Calculated properties

hexagonal close-packed lutecium by r2SCAN+rVV10 => spin moment of lutetium 0.32 Bohr magnetons
LuCo3 (space group R-3m) by optB86b-vdW => spin moment of lutetium 0.15 Bohr magnetons, spin moment of cobalt 1.49 Bohr magnetons